formula & space group & case & theory & remark & result \\
\hline
WSeS & No. 12 & isolated sheet, 3L & PBE+D3(BJ) & - & electron affinity (EA) 3.9 eV \\
CrTiS$_{4}$ & No. 10 & isolated sheet, 2L & r2SCAN & - & WF 6.4 eV \\
GeS$_{2}$ & - & substitutional gallium on the germanium site in a sheet, with 25% gallium & PBEsol & - & WF 5.8 eV \\
MgCuAl2 & Cmcm & (001) surface, 10.6 Å film & r2SCAN & - & near-Fermi-level density of states (DOS, window half-width ≈ 0.2 eV) 0.416 states/eV per atom \\
CdPt$_{3}$(111) & No. 221 & 4.6 Å thin film & PBEsol & - & near-Fermi-level density of states (DOS, window half-width ≈ 0.2 eV) 1.165 states/eV per atom \\
Sn$_{2}$CoCdO$_{6}$ & No. 146 & - & SevenNet-0 (machine-learned potential) & - & transverse sound velocity v$_{t}$ of the polycrystalline aggregate 2.433 km/s; θ$_{D}$ from the mean sound velocity 350.8 K \\
NbW2Mo2C5 & P3m1 & Fe substituting for W (site 2 of 2), 1 in 8 & PBEsol & - & energy of substitution 1.5 eV \\
ordered Mg$_{0.5}$Zn$_{0.5}$Si$_{0.5}$Ge$_{0.5}$O$_{3}$ & No. 146 & neutral germanium vacancy, 40-atom cell, chemical potentials of the pure elements & revPBE & - & defect formation enthalpy ΔH$_{f}$ 8.9 eV \\
cubic BaCl$_{2}$ & No. 225 & substitutional yttrium on the barium site, 1 out of 8 & AM05 & - & theoretical maximum bandgap in the neighbourhood of the Fermi energy 5.000 eV; theoretical occupied-unoccupied gap 0.000 eV \\
ordered NaTa$_{0.5}$Nb$_{0.5}$O$_{3}$ & No. 83 & - & optB88-vdW & doubtful: it includes the strain energy of another functional's geometry & ΔH$_{f}$ -2.8 eV per atom \\
PtCrTe$_{2}$ & No. 164 & - & PBEsol & - & lattice constant c 5.572 Å; theoretical density 9.880 g cm⁻³; avg. NN distance r$_{NN}$ 2.764 Å; shortest interatomic contact 2.757 Å \\
ordered Ge$_{0.5}$SiSn$_{0.5}$C & No. 156 & substitutional phosphorus on the carbon site (next to 4 Si), 1 out of 8 & r2SCAN & - & near-Fermi-level density of states (DOS, window half-width ≈ 0.4 eV) 0.108 states/eV per atom \\